Computed values

r²SCAN run on MgMn6GaGe5 in Cm finished: quadrupole coupling size (Ga) = 6.30 MHz, highest NQR line (Ga) = 3.21 MHz